vacuum-separated HfO2 (101) slab containing 6 cation planes and constructed from the tetragonal structure (space group P42/nmc), indexed on a 3.6 × 3.6 × 5.2 Å cell, bare, doped with 1 La for Hf and 1 interstitial H per 45 Å² cell, dopants in the middle layers
functional: PBEsol on r2SCAN+rVV10 geometries
remark: not checked against measurements; the doped film is only metastable
E_sol (from H2O and hexagonal La2O3, releasing m-HfO2): 0.472 eV per La
vacuum-level step change abs(ΔE_vac(doped) − ΔE_vac(undoped)): 0.19 eV